DFT results

Calculations on Ag4Sn3Te8 (space group R-3m) with r²SCAN+rVV10 yield a ΔH_f of -0.10 eV per atom.
Calculations on BiCl5CuK (space group C2/c) with r²SCAN+rVV10 yield a ΔH_f of -1.34 eV per atom.
Calculations on BaIn4Pt (space group Pmma) with r²SCAN yield a ΔH_f of -0.58 eV per atom.
With r²SCAN+rVV10, we obtain for YInGa2I6 (space group R3) a ΔH_f of -0.82 eV per atom.
Calculations on AuPtY2 (space group Fm-3m) with r²SCAN yield a ΔH_f of -1.09 eV per atom.
Calculations on Co2Ga7Sc3 (space group P2/m) with r²SCAN yield a ΔH_f of -0.48 eV per atom.
With r²SCAN, we obtain for Cs3IrK2O6 (space group C2/m) a ΔH_f of -1.30 eV per atom.
Calculations on LaCrAl5 (space group P4/mmm) with r²SCAN yield a ΔH_f of -0.17 eV per atom.
Calculations on Ca2InZn2 (space group C2/m) with r²SCAN yield a ΔH_f of -0.37 eV per atom.
Calculations on MgPtSr (space group P-62m) with r²SCAN yield a ΔH_f of -0.77 eV per atom.
With r²SCAN, we obtain for Mn3Pd4Sn (space group I4/mmm) a ΔH_f of -0.50 eV per atom.
Calculations on MnPaS2Te (space group P21/m) with r²SCAN yield a ΔH_f of -1.33 eV per atom.
With r²SCAN+U+rVV10, we obtain for Cl4MnNa (space group C2/c) a ΔH_f of -1.52 eV per atom.
With r²SCAN, we obtain for AgAl2Ni (space group P4/mmm) a ΔH_f of -0.35 eV per atom.
Calculations on K2IrCl5·H2O (space group Pnma) with r²SCAN yield a ΔH_f of -1.39 eV per atom.
Calculations on Cu6LaSr2 (space group P6/mmm) with r²SCAN yield a ΔH_f of -0.07 eV per atom.
Calculations on Ca3LaSn12 (space group P4/mmm) with r²SCAN yield a ΔH_f of -0.41 eV per atom.
Calculations on As6Ca3Hf2Sc (space group C2/m) with r²SCAN yield a ΔH_f of -1.37 eV per atom.
With r²SCAN, we obtain for Cr3GeTa2 (space group R-3m) a ΔH_f of -0.13 eV per atom.
Calculations on ordered Hf0.25Ti0.75Si (space group Pm) with r²SCAN yield a ΔH_f of -0.80 eV per atom.
Calculations on Al2C2Th3 (space group I4/mmm) with r²SCAN yield a ΔH_f of -0.45 eV per atom.
Calculations on CmAsO4 (space group I41/a) with r²SCAN yield a ΔH_f of -2.49 eV per atom.
With r²SCAN+rVV10, we obtain for AmI6Na3 (space group C2) a ΔH_f of -1.41 eV per atom.
Calculations on Ba7F34Fe7 (space group C2/m) with r²SCAN+U yield a ΔH_f of -3.37 eV per atom.
With r²SCAN, we obtain for BNi6Zn2 (space group Fm-3m) a ΔH_f of -0.20 eV per atom.
Calculations on HoNa3Pm2Se6 (space group C2/m) with r²SCAN+rVV10 yield a ΔH_f of -1.98 eV per atom.
Calculations on C12H14MoO3Si (space group P-1) with r²SCAN+rVV10 yield a ΔH_f of -0.25 eV per atom.
With r²SCAN, we obtain for KC3O3 (space group Fddd) a ΔH_f of -1.02 eV per atom.
Calculations on Cs3RbCu2As2 (space group Pm) with r²SCAN+rVV10 yield a ΔH_f of -0.44 eV per atom.
Calculations on miguelromeroite (Mn5(HAsO4)2(AsO4)2·4H2O) with r²SCAN+U yield a ΔH_f of -1.54 eV per atom.
Calculations on Ir2La3Mg (space group Ibam) with r²SCAN yield a ΔH_f of -0.66 eV per atom.
Calculations on Ba2C2F3GdO6 (space group Pbcn) with r²SCAN yield a ΔH_f of -3.03 eV per atom.